DFT results

zircon-type YVO₄ was studied in r2SCAN, where its elongation ratio of the Wulff shape equals 1.72, its Wulff shape flatness equals 1, its fractional area of the dominant set of symmetry-equivalent faces on the Wulff polyhedron equals 65 %, its average surface energy of the equilibrium crystal shape equals 0.786 J/m^2, its formation energy ΔEf for a 5 nm crystallite equals -3.201 eV per atom and its sphericity of the equilibrium crystal shape equals 0.84.

Zr₃GaO in Cmcm was studied in r2SCAN+rVV10, where its elongation ratio of the Wulff shape equals 1.1, its Wulff shape flatness equals 1.05, its fractional area of the dominant set of symmetry-equivalent faces on the Wulff polyhedron equals 28 %, its average surface energy of the equilibrium crystal shape equals 2.002 J/m^2, its formation energy ΔEf for a 5 nm crystallite equals -1.274 eV per atom and its sphericity of the equilibrium crystal shape equals 0.95.

Sc₃As₂Se in Immm was studied in r2SCAN, where its elongation ratio of the Wulff shape equals 1, its Wulff shape flatness equals 1.02, its average surface energy of the equilibrium crystal shape equals 0.679 J/m^2, its formation energy ΔEf for a 5 nm crystallite equals -1.596 eV per atom and its sphericity of the equilibrium crystal shape equals 0.81.

Within r2SCAN, HfTiN in Cmmm is found to have an elongation ratio of the Wulff shape of 1.03, a Wulff shape flatness of 1.046, a fractional area of the dominant set of symmetry-equivalent faces on the Wulff polyhedron of 26 %, an average surface energy of the equilibrium crystal shape of 2.30 J/m^2, a formation energy ΔEf for a 5 nm crystallite of -1.141 eV per atom and a sphericity of the equilibrium crystal shape of 0.94.

Sc₃S₄ in I4/mmm was studied in r2SCAN, where its elongation ratio of the Wulff shape equals 1.36, its Wulff shape flatness equals 1, its fractional area of the dominant set of symmetry-equivalent faces on the Wulff polyhedron equals 72 %, its average surface energy of the equilibrium crystal shape equals 0.58 J/m^2, its formation energy ΔEf for a 5 nm crystallite equals -2.064 eV per atom and its sphericity of the equilibrium crystal shape equals 0.80.

Within r2SCAN, LiNi2P2 in I4/mmm is found to have an elongation ratio of the Wulff shape of 1, a Wulff shape flatness of 1.09, a fractional area of the dominant set of symmetry-equivalent faces on the Wulff polyhedron of 53 %, an average surface energy of the equilibrium crystal shape of 0.97 J/m^2, a formation energy ΔEf for a 5 nm crystallite of -0.549 eV per atom and a sphericity of the equilibrium crystal shape of 0.93.

Sr3Ag3In8 in Immm was studied in r2SCAN+rVV10, where its elongation ratio of the Wulff shape equals 1.01, its Wulff shape flatness equals 1.015, its fractional area of the dominant set of symmetry-equivalent faces on the Wulff polyhedron equals 31 %, its average surface energy of the equilibrium crystal shape equals 0.88 J/m^2, its formation energy ΔEf for a 5 nm crystallite equals -0.248 eV per atom and its sphericity of the equilibrium crystal shape equals 0.96.

Within r2SCAN, Sc₂Zr₃N₄ in P3̄m1 is found to have an elongation ratio of the Wulff shape of 1.06, a Wulff shape flatness of 1, a fractional area of the dominant set of symmetry-equivalent faces on the Wulff polyhedron of 92 %, an average surface energy of the equilibrium crystal shape of 1.48 J/m^2, a formation energy ΔEf for a 5 nm crystallite of -1.677 eV per atom and a sphericity of the equilibrium crystal shape of 0.82.

LaNiCd in Cmcm was studied in r2SCAN, where its elongation ratio of the Wulff shape equals 1.01, its Wulff shape flatness equals 1.11, its fractional area of the dominant set of symmetry-equivalent faces on the Wulff polyhedron equals 47 %, its average surface energy of the equilibrium crystal shape equals 0.87 J/m^2, its formation energy ΔEf for a 5 nm crystallite equals -0.176 eV per atom and its sphericity of the equilibrium crystal shape equals 0.92.

Within r2SCAN+rVV10, AgAu in R3̄m is found to have an elongation ratio of the Wulff shape of 1.05, a Wulff shape flatness of 1, an average surface energy of the equilibrium crystal shape of 1.27 J/m^2, a formation energy ΔEf for a 5 nm crystallite of 0.115 eV per atom and a sphericity of the equilibrium crystal shape of 0.94.

Within r2SCAN, Y₂TiN in Immm is found to have an elongation ratio of the Wulff shape of 1.11, a Wulff shape flatness of 1.481, an average surface energy of the equilibrium crystal shape of 1.25 J/m^2, a formation energy ΔEf for a 5 nm crystallite of -0.731 eV per atom and a sphericity of the equilibrium crystal shape of 0.91.

Within r2SCAN+rVV10, CaLa₂In₃ in P3̄m1 is found to have an elongation ratio of the Wulff shape of 1, a Wulff shape flatness of 1, an average surface energy of the equilibrium crystal shape of 0.896 J/m^2, a formation energy ΔEf for a 5 nm crystallite of -0.410 eV per atom and a sphericity of the equilibrium crystal shape of 0.93.

Fe₈Co₂Si in C2/m was studied in r2SCAN, where its elongation ratio of the Wulff shape equals 1.014, its Wulff shape flatness equals 1.05, its average surface energy of the equilibrium crystal shape equals 2.44 J/m^2, its formation energy ΔEf for a 5 nm crystallite equals 0.097 eV per atom and its sphericity of the equilibrium crystal shape equals 0.96.

corundum-type Mg₄Ta₂O₉ in P3̄c1 was studied in r2SCAN, where its elongation ratio of the Wulff shape equals 1, its Wulff shape flatness equals 1.052, its fractional area of the dominant set of symmetry-equivalent faces on the Wulff polyhedron equals 45 %, its average surface energy of the equilibrium crystal shape equals 1.31 J/m^2, its formation energy ΔEf for a 5 nm crystallite equals -2.983 eV per atom and its sphericity of the equilibrium crystal shape equals 0.92.

KBaAsO₄ in Pnma was studied in r2SCAN, where its elongation ratio of the Wulff shape equals 1.03, its Wulff shape flatness equals 1.202, its fractional area of the dominant set of symmetry-equivalent faces on the Wulff polyhedron equals 33 %, its average surface energy of the equilibrium crystal shape equals 0.55 J/m^2, its formation energy ΔEf for a 5 nm crystallite equals -2.225 eV per atom and its sphericity of the equilibrium crystal shape equals 0.94.

Within r2SCAN, AlZr₃N₂ in P6₃/mmc is found to have an elongation ratio of the Wulff shape of 1.32, a Wulff shape flatness of 1, a fractional area of the dominant set of symmetry-equivalent faces on the Wulff polyhedron of 47 %, an average surface energy of the equilibrium crystal shape of 1.827 J/m^2, a formation energy ΔEf for a 5 nm crystallite of -1.225 eV per atom and a sphericity of the equilibrium crystal shape of 0.93.